Within HISS + one-dimensional multiphonon theory with HSE06 coupling, Os on Ti's site in tetragonal SrTiO3 in I4/mcm (net spin 3 μB at charge +1 and 2 μB at charge 0) (remark: depends on the cell's size; may include a distortion of the host itself; from an extrapolated curve; such values missed their lab check badly, and real capture can be far faster) is found to have a σn (direct multiphonon, 300 K, q = +1) of 1.4e-14 cm². Within DD-r2SCAN + one-dimensional multiphonon theory with HSE06 coupling, a defect pair of a substitutional As impurity at the N site and a substitutional F impurity at the N site in hexagonal GaN (net spin moment: 0 μB for charge +2, 1 μB for charge +1, metastable defect configuration for charge +2) (remark: one charge is never the lowest (negative U); one vibration describes it poorly; such values missed their lab check badly, and real capture can be far faster) is found to have a σp(T = 300 K) for direct multiphonon capture of a hole at a defect of charge +1 of 1.2e-21 cm². Within DD-r2SCAN + one-dimensional multiphonon theory with HSE06 coupling, a defect pair of a substitutional C impurity at the Si site and a N vacancy in β-N4Si3 (nitrogen site having 3 silicon neighbours, mean distance 1.74 Å, excess of spin-up over spin-down worth 1 μB at charge -2 and 0 μB at charge -3, charge -3 relaxed to a metastable form) (remark: the same atoms are lower as another defect; the repulsion is overstated; such values missed their lab check badly, and real capture can be far faster) is found to have a σn (direct multiphonon, 300 K, q = -2) of 6.5e-20 cm². A substitutional Au impurity at the In site in bixbyite In2O3 in Ia-3, No. 206 (indium site having 6 oxygen neighbours, mean distance 2.19 Å, excess of spin-up over spin-down worth 1 μB at charge +1 and 0 μB at charge 0, charge +1 relaxed to a metastable form) was studied in HISS + one-dimensional multiphonon theory with HSE06 coupling (remark: one charge is never the lowest (negative U); the host also self-traps holes; depends on where the coupling is taken; such values missed their lab check badly, and real capture can be far faster), where its σp(T = 300 K) for direct multiphonon capture of a hole at a defect of charge 0 equals 3.5e-16 cm². S on Ge's site next to interstitial F in diamond-cubic Ge in Fd-3m (net spin 1 μB at charge 0 and 0 μB at charge -1) was studied in DD-r2SCAN + one-dimensional multiphonon theory with HSE06 coupling (remark: one charge is never the lowest (negative U); it has rearranged away from the named sites; one vibration describes it poorly; from an extrapolated curve; such values missed their lab check badly, and real capture can be far faster), where its σp(T = 300 K) for direct multiphonon capture of a hole at a defect of charge -1 equals 1.1e-14 cm². Mo on Zn's site in wurtzite ZnO in P63mc (net spin 1 μB at charge +3 and 2 μB at charge +2) was studied in HISS + one-dimensional multiphonon theory with HSE06 coupling (remark: other routes probably dominate; such values missed their lab check badly, and real capture can be far faster), where its σn (direct multiphonon, 300 K, q = +3) equals 2.1e-17 cm². A substitutional W impurity at the Al site in alpha-Al2O3 (spin magnetic moments of 1 and 0 μB in charge states -2 and -3, respectively) was studied in DD-r2SCAN + one-dimensional multiphonon theory with HSE06 coupling (remark: one charge is never the lowest (negative U); one vibration describes it poorly; a lower state was found; depends on where the coupling is taken; such values missed their lab check badly, and real capture can be far faster), where its σn (direct multiphonon, 300 K, q = -2) equals 4.8e-19 cm². A defect pair of a substitutional Li impurity at the Zn site and F at an interstitial site in GaInO4Zn in P2/m, No. 10 (no cation disorder, net spin moment per supercell 4 μB in charge state +2 and 3 μB in charge state +1) was studied in HSE06 + one-dimensional multiphonon theory (remark: the same atoms are lower as another defect; the carrier changes its orbital on the way; such values missed their lab check badly, and real capture can be far faster), where its σp(T = 300 K) for direct multiphonon capture of a hole at a defect of charge +1 equals 4.4e-21 cm², its σp(T = 150 K) for direct multiphonon capture of a hole at a defect of charge +1 equals 2.4e-24 cm², its σp(T = 450 K) for direct multiphonon capture of a hole at a defect of charge +1 equals 1.1e-19 cm², its hole trapping coefficient at 300 K via direct multiphonon emission, trap charge state +1 prior to capture equals 3.6e-14 cm³/s and its Ea of the hole-capture cross-section σp(T) around 300 K (initial charge state q = +1) equals 0.23 eV. A substitutional C impurity at the O site in ferroelectric orthorhombic HfO2 (oxygen site having 4 hafnium neighbours, mean distance 2.18 Å, excess of spin-up over spin-down worth 0 μB at charge +2 and 1 μB at charge +1, charge +1 relaxed to a metastable form) was studied in HSE06 + one-dimensional multiphonon theory (remark: it has rearranged away from the named sites; from an extrapolated curve; near or past the s-wave limit, so it only shows fast capture; such values missed their lab check badly, and real capture can be far faster), where its σn (direct multiphonon, 300 K, q = +2) equals 2.2e-14 cm², its σn (direct multiphonon, 150 K, q = +2) equals 2.7e-14 cm², its σn (direct multiphonon, 450 K, q = +2) equals 2e-14 cm², its direct multiphonon electron capture coefficient at 300 K for the defect in charge state +2 equals 1.8e-07 cm³/s and its thermal activation energy of σn near 300 K, electron capture at q = +2 equals -0.01 eV. Within HISS + one-dimensional multiphonon theory with HSE06 coupling, a substitutional Fe impurity at the Si site in 4H-CSi in P63mc, No. 186 (Si(h) site, total magnetization 5 μ_B (q = -1) and 4 μ_B (q = -2)) (remark: such values missed their lab check badly, and real capture can be far faster) is found to have a σn (direct multiphonon, 300 K, q = -1) of 2e-19 cm². A substitutional Na impurity at the Ga site in cubic AsGa (spin magnetic moments of 1 and 0 μB in charge states -1 and -2, respectively) was studied in r2SCAN + one-dimensional multiphonon theory with HSE06 coupling (remark: from an extrapolated curve; such values missed their lab check badly, and real capture can be far faster), where its σp(T = 300 K) for direct multiphonon capture of a hole at a defect of charge -2 equals 1.1e-14 cm². A defect pair of a substitutional Hf impurity at the Ga site and a Ga vacancy in monoclinic Ga2O3 (Ga sites: CN = 4 to O, d_avg = 1.84 Å, and CN = 4 to O, d_avg = 1.84 Å, M = 1 μB (q = -1), 0 μB (q = -2), metastable at q = -1) was studied in DD-r2SCAN + one-dimensional multiphonon theory with HSE06 coupling (remark: it has rearranged away from the named sites; one charge is never the lowest (negative U); such values missed their lab check badly, and real capture can be far faster), where its σn (direct multiphonon, 300 K, q = -1) equals 5.9e-23 cm². A substitutional vanadium impurity at the Hf site in zircon-type HfO4Si (spin magnetic moments of 0 and 1 μB in charge states +1 and 0, respectively) was studied in HSE06 + one-dimensional multiphonon theory (remark: such values missed their lab check badly, and real capture can be far faster), where its σp(T = 300 K) for direct multiphonon capture of a hole at a defect of charge 0 equals 1e-16 cm², its σp(T = 150 K) for direct multiphonon capture of a hole at a defect of charge 0 equals 1.3e-16 cm², its σp(T = 450 K) for direct multiphonon capture of a hole at a defect of charge 0 equals 9.4e-17 cm², its hole trapping coefficient at 300 K via direct multiphonon emission, trap charge state 0 prior to capture equals 6.3e-10 cm³/s and its Ea of the hole-capture cross-section σp(T) around 300 K (initial charge state q = 0) equals -0.01 eV. Within DD-r2SCAN + one-dimensional multiphonon theory with HSE06 coupling, Na on Al's site in wurtzite AlN in P63mc (net spin 3 μB at charge +1 and 2 μB at charge 0) (remark: the spin is unsure; the carrier changes its orbital on the way; from an extrapolated curve; depends on where the coupling is taken; such values missed their lab check badly, and real capture can be far faster) is found to have a σp(T = 300 K) for direct multiphonon capture of a hole at a defect of charge 0 of 6.6e-17 cm². A substitutional Si impurity at the Hf site in HfO4Zr in Pc, No. 7 (net spin moment: 0 μB for charge 0, 1 μB for charge -1, metastable defect configuration for charge -1) was studied in HISS + one-dimensional multiphonon theory with HSE06 coupling (remark: it has rearranged away from the named sites; from an extrapolated curve; such values missed their lab check badly, and real capture can be far faster), where its σn (direct multiphonon, 300 K, q = 0) equals 3.7e-15 cm². Within HISS + one-dimensional multiphonon theory with HSE06 coupling, a substitutional Mn impurity at the Ti site in rutile O2Ti in P42/mnm, No. 136 (spin magnetic moments of 4 and 5 μB in charge states -1 and -2, respectively) (remark: depends on the cell's size; such values missed their lab check badly, and real capture can be far faster) is found to have a σn (direct multiphonon, 300 K, q = -1) of 1e-15 cm². Within HISS + one-dimensional multiphonon theory with HSE06 coupling, a substitutional Hg impurity at the Sn site in rutile O2Sn (spin magnetic moments of 2 and 1 μB in charge states 0 and -1, respectively) (remark: other routes probably dominate; such values missed their lab check badly, and real capture can be far faster) is found to have a σp(T = 300 K) for direct multiphonon capture of a hole at a defect of charge -1 of 3.7e-21 cm². A substitutional Ti impurity at the Zn site in zincblende SeZn (spin magnetic moments of 0 and 1 μB in charge states +2 and +1, respectively) was studied in r2SCAN + one-dimensional multiphonon theory with HSE06 coupling (remark: other routes probably dominate; such values missed their lab check badly, and real capture can be far faster), where its σp(T = 300 K) for direct multiphonon capture of a hole at a defect of charge +1 equals 7.5e-22 cm². A substitutional Ti impurity at the La site in hexagonal La2O3 in P-3m1, No. 164 (spin magnetic moments of 1 and 0 μB in charge states +2 and +1, respectively) was studied in r2SCAN + one-dimensional multiphonon theory with HSE06 coupling (remark: one charge would lose its carrier to a band; the host also self-traps holes; from an extrapolated curve; such values missed their lab check badly, and real capture can be far faster), where its σp(T = 300 K) for direct multiphonon capture of a hole at a defect of charge +1 equals 8.1e-21 cm². Within HSE06 + one-dimensional multiphonon theory, H at an interstitial site in B3 AlAs (spin magnetic moments of 1 and 0 μB in charge states 0 and -1, respectively) (remark: one charge is never the lowest (negative U); from an extrapolated curve; other routes probably dominate; such values missed their lab check badly, and real capture can be far faster) is found to have a σp(T = 300 K) for direct multiphonon capture of a hole at a defect of charge -1 of 1.6e-17 cm², a σp(T = 150 K) for direct multiphonon capture of a hole at a defect of charge -1 of 3.1e-17 cm², a σp(T = 450 K) for direct multiphonon capture of a hole at a defect of charge -1 of 9.9e-18 cm², a hole trapping coefficient at 300 K via direct multiphonon emission, trap charge state -1 prior to capture of 1.9e-10 cm³/s and an Ea of the hole-capture cross-section σp(T) around 300 K (initial charge state q = -1) of -0.03 eV. Within HISS + one-dimensional multiphonon theory with HSE06 coupling, a substitutional Co impurity at the B site in BN in F-43m, No. 216 (spin magnetic moments of 1 and 2 μB in charge states +1 and 0, respectively) (remark: from an extrapolated curve; such values missed their lab check badly, and real capture can be far faster) is found to have a σp(T = 300 K) for direct multiphonon capture of a hole at a defect of charge 0 of 1.3e-16 cm². Within HISS + one-dimensional multiphonon theory with HSE06 coupling, P on the In site in ZB InP (spin magnetic moments of 0 and 1 μB in charge states +2 and +1, respectively) (remark: such values missed their lab check badly, and real capture can be far faster) is found to have a σp(T = 300 K) for direct multiphonon capture of a hole at a defect of charge +1 of 5.6e-17 cm². Within HISS + one-dimensional multiphonon theory with HSE06 coupling, interstitial C next to interstitial F in diamond cubic Si in Fd-3m (net spin 1 μB at charge 0 and 0 μB at charge -1) (remark: from an extrapolated curve; other routes probably dominate; such values missed their lab check badly, and real capture can be far faster) is found to have a σp(T = 300 K) for direct multiphonon capture of a hole at a defect of charge -1 of 4e-24 cm². Within DD-r2SCAN + one-dimensional multiphonon theory with HSE06 coupling, Se on C's site in C in Fd-3m (net spin 1 μB at charge -1 and 0 μB at charge -2, in a metastable form at charge -1) (remark: such values missed their lab check badly, and real capture can be far faster) is found to have a σn (direct multiphonon, 300 K, q = -1) of 9.4e-18 cm². Within DD-r2SCAN + one-dimensional multiphonon theory with HSE06 coupling, a substitutional Ga impurity at the Mg site in MgO in Fm-3m, No. 225 (spin magnetic moments of 0 and 1 μB in charge states +1 and 0, respectively) (remark: one charge is never the lowest (negative U); from an extrapolated curve; near or past the s-wave limit, so it only shows fast capture; such values missed their lab check badly, and real capture can be far faster) is found to have a σn (direct multiphonon, 300 K, q = +1) of 2.3e-12 cm². Within r2SCAN + one-dimensional multiphonon theory with HSE06 coupling, a defect pair of a Ge vacancy and a Ge vacancy in zincblende GeSi (alloy with ordered site occupancy, spin-only moment 0 μ_B at charge state 0, 1 μ_B at charge state -1) (remark: the same atoms are lower as another defect; the spin is unsure; may be a broken-symmetry spin state; from an extrapolated curve; other routes probably dominate; such values missed their lab check badly, and real capture can be far faster) is found to have a σp(T = 300 K) for direct multiphonon capture of a hole at a defect of charge -1 of 4.3e-14 cm². Within r2SCAN + one-dimensional multiphonon theory with HSE06 coupling, a defect pair of a substitutional S impurity at the O site and Li at an interstitial site in quartz (O2Si) in P3221, No. 154 (spin magnetic moments of 0 and 1 μB in charge states +1 and 0, respectively) (remark: a lower electronic state was found; one charge is never the lowest (negative U); the pair isn't bound at some charges; one vibration describes it poorly; other routes probably dominate; such values missed their lab check badly, and real capture can be far faster) is found to have a σp(T = 300 K) for direct multiphonon capture of a hole at a defect of charge 0 of 5.5e-22 cm². A vacancy of P in zinc-blende GaP in F-43m (net spin 1 μB at charge +2 and 0 μB at charge +1) was studied in DD-r2SCAN + one-dimensional multiphonon theory with HSE06 coupling (remark: one charge is never the lowest (negative U); such values missed their lab check badly, and real capture can be far faster), where its σp(T = 300 K) for direct multiphonon capture of a hole at a defect of charge +1 equals 7.4e-19 cm². Within HSE06 + one-dimensional multiphonon theory, a substitutional Ti impurity at the Cd site in cubic CdTe (spin magnetic moments of 1 and 2 μB in charge states +1 and 0, respectively) (remark: other routes probably dominate; such values missed their lab check badly, and real capture can be far faster) is found to have a σn (direct multiphonon, 300 K, q = +1) of 3.5e-20 cm², a σn (direct multiphonon, 150 K, q = +1) of 1.6e-22 cm², a σn (direct multiphonon, 450 K, q = +1) of 4e-19 cm², a direct multiphonon electron capture coefficient at 300 K for the defect in charge state +1 of 1.3e-12 cm³/s, a thermal activation energy of σn near 300 K, electron capture at q = +1 of 0.18 eV and a σp(T = 300 K) for direct multiphonon capture of a hole at a defect of charge 0 of 3.3e-24 cm². H at an interstitial site in zincblende AsB (net spin moment: 1 μB for charge 0, 0 μB for charge -1, metastable defect configuration for charge -1) was studied in DD-r2SCAN + one-dimensional multiphonon theory with HSE06 coupling (remark: such values missed their lab check badly, and real capture can be far faster), where its σn (direct multiphonon, 300 K, q = 0) equals 3.7e-16 cm². Within HSE06 + one-dimensional multiphonon theory, Sc on Ce's site in ceria (CeO2) in Fm-3m (net spin 3 μB at charge +2 and 2 μB at charge +1) (remark: the same atoms are lower as another defect; from an extrapolated curve; such values missed their lab check badly, and real capture can be far faster) is found to have a σp(T = 300 K) for direct multiphonon capture of a hole at a defect of charge +1 of 1.4e-16 cm², a σp(T = 150 K) for direct multiphonon capture of a hole at a defect of charge +1 of 4.6e-17 cm², a σp(T = 450 K) for direct multiphonon capture of a hole at a defect of charge +1 of 2.1e-16 cm², a hole trapping coefficient at 300 K via direct multiphonon emission, trap charge state +1 prior to capture of 1.4e-09 cm³/s and an Ea of the hole-capture cross-section σp(T) around 300 K (initial charge state q = +1) of 0.03 eV. Within r2SCAN + one-dimensional multiphonon theory with HSE06 coupling, a substitutional Ir impurity at the Zr site in baddeleyite (O2Zr) (spin magnetic moments of 1 and 0 μB in charge states -2 and -3, respectively) (remark: one charge is never the lowest (negative U); such values missed their lab check badly, and real capture can be far faster) is found to have a σn (direct multiphonon, 300 K, q = -2) of 4.9e-19 cm².